Within r2SCAN+U, Mn₂FeCl₆ in C2/m, no. 12 is found to have a density ρ of 2.94 g/cm3 and a decomposition energy (negative if stable) of 1 meV/atom. Within r²SCAN, Fe₂Co₄GaAs in P4/mmm, no. 123 is found to have a largest local moment of 3.13 Bohr magnetons, a magnetization of 1.50 T, an unsigned degree of spin polarisation at E_F of 100 % and a FM stabilisation energy against the most favourable competing order of 236 meV per magnetic atom.